Crystal & Space group & Functional & Bulk modulus [GPa] \\
\hline
Cs$_2$Zn$_3$Te$_4$ & Ibam, no. 72 & r2SCAN & 21 \\
Ca3MgTe2Br4 & R3m & r2SCAN+rVV10 & 22 \\
CdZnGe$_2$As$_4$ & I$\bar{4}$, no. 82 & r2SCAN & 65 \\
Fe$_3$AlTe$_2$ & P6$_3$/mmc, no. 194 & PBEsol & 49 \\
tungsten sulfoselenide & Cm, no. 8 & r2SCAN+rVV10 & 55 \\
MnCrN$_2$ & P4/mmm, no. 123 & r2SCAN & 248 \\
tantalum oxyphosphate & Cc, no. 9 & r2SCAN & 81 \\
Y$_2$MgHf$_6$O$_{16}$ & R$\bar{3}$, no. 148 & r2SCAN & 197 \\
MoPd$_3$Pt$_3$ & P6$_3$/m, no. 176 & r2SCAN & 240 \\
Hf$_4$B$_2$N$_3$ & P$\bar{3}$m1, no. 164 & r2SCAN & 271 \\
Mg$_4$HgCd$_3$Zn$_4$As$_8$ & C2/c, no. 15 & r2SCAN & 54 \\
Ag$_2$MgGeS$_4$ & Pc, no. 7 & r2SCAN & 59 \\
Sc$_2$IrPt & P4/mmm, no. 123 & r2SCAN & 165 \\
Co$_2$AlSi$_2$ & P3m1, no. 156 & r2SCAN & 199 \\
GST124 & R3m, no. 160 & r2SCAN+rVV10 & 33 \\
Sc2CO & R-3m & r2SCAN & 174 \\
copper zinc silicon selenide & I$\bar{4}$, no. 82 & r2SCAN & 71 \\
Tl$_2$CaS$_2$ & R$\bar{3}$m, no. 166 & r2SCAN+rVV10 & 28 \\
ScTaCo$_2$BiSb & I$\bar{4}$, no. 82 & r2SCAN & 140 \\
Ba$_4$HgAl$_6$O$_{14}$ & I$\bar{4}$2m, no. 121 & r2SCAN & 91 \\
NaSbSeS & Cc, no. 9 & r2SCAN+rVV10 & 21 \\
calcium orthoborate & Pnnm, no. 58 & r2SCAN & 102 \\
Al2CS & I-42d & r2SCAN & 121 \\
KV$_3$Si$_2$O$_9$ & P6$_3$/mmc, no. 194 & r2SCAN+U & 117 \\